{"compound": "ZnGeWO₆", "space_group": "P3̄1c", "method": "DFT-PBEsol", "electron effective mass [m₀]": 1.10}
{"compound": "Mg2Cr2O7", "space_group": "C2/m", "system": "(110) surface, 9.9 Å film", "method": "DFT (r2SCAN)", "surface formation energy [J m⁻²]": 0.60}
{"compound": "CaLa₂As₂(100) slab", "space_group": "P4/mbm", "system": "film thickness 12.0 Å", "method": "hybrid DFT (HSE06)", "calculated band gap Eg [eV]": 0.00}
{"compound": "VS2", "space_group": "Cmce", "system": "sheet, 3 layers", "method": "rev-vdW-DF2", "net magnetic moment μ [μ_B/atom]": 0.26}
{"compound": "Cd₆HgS₅Se₂", "space_group": "R3m", "system": "neutral sulfur vacancy (V_S) (site 2 of 5), simulation box of 42 atoms", "method": "hybrid DFT (HSE06)", "calculated maximum gap around the Fermi energy [eV]": 1.075, "calculated HOMO-LUMO gap [eV]": 1.075}
{"compound": "Cd1 Te3 Zn2", "space_group": "C2221, no. 20", "system": "B atom occupying a Zn lattice site (site 2 of 2), on 1 of 8 sublattice sites", "method": "DFT (LDA)", "remark": "doubtful", "net spin magnetization integrated over the cell [Bohr magnetons]": 0.000, "max. atomic spin moment ms [Bohr magnetons]": 0.000}
{"compound": "PtNi₂B", "space_group": "Cmcm", "method": "DFT (r2SCAN)", "a-axis length [Å]": 2.836, "cell length b [Å]": 8.363, "cell length c [Å]": 7.041}
{"compound": "RbMnO₄", "space_group": "Pnma", "method": "r²SCAN+SOC", "calculated minimum direct energy gap [eV]": 2.533}